First-principles data

Hg2PdF6 (mercury palladium fluoride) in P4_2/mnm
functional: DFT (r2SCAN)
net magnetic moment: 0.0 μB/atom

Sc-Co-Au compound Sc6Co2Au in Immm
functional: DFT (r2SCAN)
net magnetic moment: 0.0 μB/atom

Sr3CoMn2O9 (strontium cobalt manganese oxide) in C2/m
functional: r²SCAN+U
net magnetic moment: 0.7 μB/atom

TaRb2I2Br4 in Fmmm
functional: r²SCAN+rVV10
net magnetic moment: 0.0 μB/atom

Pb2FePaO8 (lead iron protactinium oxide) in Cmmm
functional: DFT (r2SCAN)
net magnetic moment: 0.0 μB/atom

EuSO5H in P2_1/c
functional: DFT (r2SCAN)
net magnetic moment: 0.8 μB/atom

MgTi2Si4O12 in P1
functional: r²SCAN+U
net magnetic moment: 0.0 μB/atom

MnPtI6 (manganese platinum iodide) in P-31m
functional: r²SCAN+U+rVV10
net magnetic moment: 0.0 μB/atom